Simulation summary

When amorphous InGaZnO_x (In/Ga/Zn molar ratio 4/1/1) (defects: none) is calculated with r²SCAN ΔSCF (remark: such values missed their lab check; a learned potential made the glass), the change in the mean O 1s − In 3d binding-energy difference relative to crystalline In₂O₃, highest of 7 quenched samples is 0.13 eV, the spread (1 SD) of the change in the mean O 1s − In 3d core-level binding energy separation among 7 quenched structures is 0.07 eV, the sample-minus-crystalline ZnO shift in the mean O 1s − Zn 2p binding-energy difference, averaged over 7 quenched samples is -0.53 eV, the ΔΔE_B(O 1s − Zn 2p), atom-averaged, relative to crystalline ZnO, lowest of 7 quenched samples is -0.69 eV, the change in the mean O 1s − Zn 2p binding-energy difference relative to crystalline ZnO, highest of 7 quenched samples is -0.47 eV and the spread (1 SD) of the change in the mean O 1s − Zn 2p core-level binding energy separation among 7 quenched structures is 0.08 eV.